DFT results

reaction Pt(CH3)2(cod)(g) + 6 H2(g) → Pt(s) + 5/2 C2H4(g) + 5 CH4(g), cod: 1,5-cyclooctadiene | optB88-vdW//rev-vdW-DF2 (remark: this method missed its lab check, putting depositions too far uphill) | reaction energy (electronic): -4.08 eV | Gibbs reaction energy at 200 °C, all gases at 1 bar each: -4.51 eV | Gibbs reaction energy at 300 °C, all gases at 1 bar each: -4.74 eV | Gibbs reaction energy at 400 °C, all gases at 1 bar each: -4.94 eV